{"formula": "w-BN", "case": "(101̄0) face, 8.9-Å-thick slab", "observed": "bulk BN (phase not stated): band gap 6.0 eV", "xc": "HSE06@PBE", "theoretical band gap [eV]": 5.21}
{"formula": "ordered ZrS₁.₅Te₀.₅", "sg": "P3m1, no. 156", "case": "Vac_Zr⁰ (3-fold site), vs. pure elements, 24 atoms/cell", "xc": "r²SCAN+D3(BJ)-ATM+SOC", "remark": "doubtful: it includes the strain energy of another functional's geometry", "energy of formation [eV]": 4.38}